Zr-doped PbTiO3 perovskite (4 Zr replacing Ti per 8 f.u.), one quasi-random cell, stress-free | r²SCAN+rVV10 (remark: not checked against measurements) | total energy relative to the perovskite end members (0.5 PbTiO3 + 0.5 PbZrO3): 62.5 meV per formula unit